Computed values

When Au3Cu4Si [#123] is calculated with rSCAN, the calculated Eg is 0.0 eV.

We ran HSE06 on MnAl [Pm-3m] and found that its net magnetic moment μ is 1.8 μB per atom.

We ran HSE06 on AlB3N3P [#38] (remark: doubtful: it includes the strain energy of another functional's geometry) and found that its ΔHf is -0.4 eV per atom.

We ran HSE06 on Mo2Ta5 [#12] and found that its frequency of the lowest Γ-point optical mode (negative values denote imaginary frequencies) is 90.54 cm-1.

When PtS2SnTe2 [#44] is calculated with WC (remark: doubtful: it includes the strain energy of another functional's geometry), the ΔHf is -0.3 eV per atom.

When Ir7Pt [#42] is calculated with GGA-PBEsol, the density of electronic states g(E) within roughly 0.2 eV on either side of the Fermi level is 1.240 states/eV per atom.

We ran SevenNet-l3i5 (machine-learned potential) on Pu4S3Se [#221] (biaxially strained by +2.4% in the (001) plane, cell otherwise fixed) and found that its total energy per atom referenced to zero strain is 14.07 meV atom⁻¹ and its average in-plane stress (tensile positive) is 3.952 GPa.

When PtSe6SnZr [#156] is calculated with r2SCAN+rVV10 (remark: doubtful: the gap is so narrow that the bands may be inverted), the effective mass of electrons is 0.43 m_0.

When AsIn6N5 [#157] is calculated with PET-OMAD-S (machine-learned potential), the Hill-averaged shear modulus GH is 44.74 GPa, the VRH-averaged elastic modulus E is 118.5 GPa, the elastic tensor component C11 is 177.0 GPa, the elastic tensor component C12 is 84.34 GPa, the elastic tensor component C13 is 72.67 GPa and the elastic tensor component C33 is 196.0 GPa.

When CoNiZr4 [#97] is calculated with r²SCAN, the bulk modulus K is 122 GPa.

We ran r²SCAN on Ge9Sn [#82] ((001) biaxial strain, ε = -0.8%) and found that its perpendicular strain ε⊥ along the (001) normal is 0.559 %.

When As2N2OSTh4 [#21] is calculated with MACE-MPA-0 (machine-learned potential), the average volume per atom is 21 Å3/atom.

When La3Mg4Y [#123] is calculated with r²SCAN, the average volume per atom is 30 Å3/atom.

When Cs3RhF6 [C2/m] is calculated with r²SCAN, the calculated minimum vertical band gap is 2.760 eV.

We ran rVV10 on C10H16N2O3Se4 [#15] (remark: doubtful) and found that its hole conductivity effective mass (directional harmonic mean) is 6.528 m_0.

We ran DD-PBE0 on ScSiTe3 [#162] and found that its calculated minimum vertical band gap is 1.478 eV.

When In2MoTi3 [#65] is calculated with GGA-PBEsol, the density of electronic states g(E) within roughly 0.2 eV on either side of the Fermi level is 0.464 states/eV per atom, the Hill-averaged shear modulus GH is 57.66 GPa, the VRH-averaged elastic modulus E is 150.7 GPa, the Hill-averaged Poisson ratio is 0.307, the polycrystalline longitudinal elastic wave velocity vl is 5.256 km/s and the shear sound speed (polycrystalline) is 2.776 km/s.

We ran r²SCAN on NbSi4Zr5 [#83] and found that its crystallographic density Dx is 6.023 g/cm3, its average nearest-neighbor distance ⟨dNN⟩ is 2.619 Å, its unit-cell parameter a is 6.988 Å, its lattice constant c is 3.734 Å and its mean Nb-site bond distance (CN = 4) is 2.759 Å.

We ran GGA-PBEsol on FeNiTiZn [#216] and found that its frequency of the lowest Γ-point optical mode (negative values denote imaginary frequencies) is 227.3 cm-1.

When chromium diphosphide (CrP2) [#187] is calculated with GGA-PBEsol (remark: without LO-TO splitting), the maximum zone-center phonon frequency (no LO-TO splitting) is 539 cm-1.

When F6TlU [#148] is calculated with GGA-PBEsol, the calculated Eg is 0.8 eV.

We ran MACE-MPA-0 (machine-learned potential) on CrPd2Zn6 [#12] and found that its bulk modulus K is 95 GPa.

When CuTlSe2 [P-4m2] is calculated with r²SCAN, the calculated Eg is 0.0 eV.

We ran MACE-MPA-0 (machine-learned potential) on Ni12Si7Ti2 [#147] and found that its bulk modulus K is 157 GPa.

When Br2I2Sn [#15] (P = 2 GPa) is calculated with r2SCAN+D3(BJ), the unit-cell parameter a is 12.81 Å, the unit cell dimension b is 5.634 Å, the lattice constant c is 10.89 Å, the crystallographic density Dx is 5.018 g/cm3, the average nearest-neighbor distance ⟨dNN⟩ is 2.544 Å and the shortest Sn–neighbor distance in the first coordination shell is 2.470 Å. In the lab, Br2I2Sn (phase not stated) at ambient pressure shows a density of 3.631 g/cm³ (288 K).

We ran GGA-PBEsol on Br4Cl2Na2Se [#87] and found that its average volume per atom is 27 Å3/atom.

When CIn2N2O2 [#194] is calculated with r²SCAN (remark: doubtful), the hole conductivity effective mass (directional harmonic mean) is 1.398 m_0.

When HfNi2Zn [#123] is calculated with HSEsol, the average volume per atom is 14 Å3/atom.

We ran r²SCAN on Ni5Ge [C2/m] and found that its net magnetic moment μ is 0.3 μB per atom.

When INU [#129] is calculated with LDA, the net magnetic moment μ is 0.7 μB per atom.

When CrFe5Ga2 [#139] is calculated with GGA-PBEsol, the ΔHf is -0.1 eV per atom.

When Cl6LiNaSn2 [#146] is calculated with vdW-DF2, the average volume per atom is 28 Å3/atom.